La2Ag4InGa (space group R-3m)
functional: DFT-PBE
density of states within about 0.2 eV of the Fermi level: 0.377 states/eV per atom

B2 CoGa
functional: DFT-PBE
density of states within about 0.2 eV of the Fermi level: 0.625 states/eV per atom
mean Fermi velocity: 2.517 10⁵ m/s

LiPt₄Au₂Cd (space group Pmmm, No. 47), -1.2% equibiaxial strain in (001)
functional: DFT-r2SCAN
density of states within about 0.2 eV of the Fermi level: 0.421 states/eV per atom

ordered Sn₀.₂Si₀.₈ (space group R3m, No. 160), fixed GeSi₄ cell
functional: DFT-PBE
density of states within about 0.2 eV of the Fermi level: 0.096 states/eV per atom

HfTiVN₃ (space group P3m1, No. 156), -0.8% equibiaxial strain in (101̄0)
functional: AM05
density of states within about 0.2 eV of the Fermi level: 0.472 states/eV per atom
energy relative to the unstrained cell: 2.268 meV/atom
mean in-plane stress, positive in tension: -4.631 GPa

alpha-WC, fixed WN cell
functional: DFT-r2SCAN
density of states within about 0.2 eV of the Fermi level: 0.113 states/eV per atom

GeNi₃Si₄ (space group R3, No. 146)
functional: DFT-PBE
density of states within about 0.2 eV of the Fermi level: 0.404 states/eV per atom

Ti₂ZrMoSi₄ (space group C2/m, No. 12)
functional: TPSS
density of states within about 0.2 eV of the Fermi level: 0.537 states/eV per atom

Hf4ZrN5 (space group R-3m)
functional: DFT-r2SCAN
density of states within about 0.2 eV of the Fermi level: 0.319 states/eV per atom

Ag₂CuSn (space group P2₁/m, No. 11), +1% equibiaxial strain in (001)
functional: DFT-r2SCAN
density of states within about 0.2 eV of the Fermi level: 0.244 states/eV per atom
energy relative to the unstrained cell: 0.799 meV/atom
mean in-plane stress, positive in tension: 0.727 GPa

La₂PtAlSn₂ (space group Imm2, No. 44), +1.6% equibiaxial strain in (001)
functional: DFT-PBE
density of states within about 0.2 eV of the Fermi level: 0.700 states/eV per atom
energy relative to the unstrained cell: 4.392 meV/atom
mean in-plane stress, positive in tension: 1.625 GPa

L12 ScAl₃
functional: DFT-PBE
density of states within about 0.2 eV of the Fermi level: 0.327 states/eV per atom
Drude plasma energy (mean over directions): 5.696 eV
resistivity times mean free path, ρλ (mean over directions): 13.33 10⁻¹⁶ Ω m²

fluorite-type Al₂Cu
functional: DFT-r2SCAN
density of states within about 0.2 eV of the Fermi level: 0.268 states/eV per atom
mean Fermi velocity: 11.87 10⁵ m/s

NiZnInAs (space group P3m1, No. 156), fixed NiZnInSb cell
functional: DFT-r2SCAN
density of states within about 0.2 eV of the Fermi level: 0.440 states/eV per atom
mean Fermi velocity: 6.100 10⁵ m/s

Nb₂CSi (space group R3̄m, No. 166)
functional: DFT-PBE
density of states within about 0.2 eV of the Fermi level: 0.689 states/eV per atom
mean Fermi velocity: 4.676 10⁵ m/s

B2 W₀.₅Mo₀.₅ (space group Pm3̄m, No. 221), uniaxially strained by -1.5% along [111]
functional: LDA (VWN)
density of states within about 0.2 eV of the Fermi level: 0.538 states/eV per atom